Computed values

| crystal | space group | functional | Re ε$_{r}$ at 633 nm wavelength | imaginary permittivity ε″ at 633 nm |
|---|---|---|---|---|
| Ga$_{2}$Pd$_{4}$La$_{3}$ | C2/m | r2SCAN meta-GGA | -5.5 | 13 |
| Zr6NiAu2 | P-62m | r2SCAN meta-GGA | -0.63 | 21 |
| C15 Ni$_{2}$Ca | - | r2SCAN meta-GGA | -7.1 | 17 |
| Bi$_{4}$Rh$_{6}$Ba | P$\bar{6}$m2 | r2SCAN meta-GGA | 1.1 | 23 |
| BaYPd2Al4 | Amm2 | r2SCAN meta-GGA | 0.19 | 17 |
| Cu$_{3}$Y$_{2}$ | Cmcm | r2SCAN meta-GGA | -12 | 9.1 |
| Sc4MgZnAl2 | R-3m | r2SCAN meta-GGA | -2.1 | 24 |
| Ga$_{6}$PtLa | P4/mmm | r2SCAN meta-GGA | 1.7 | 24 |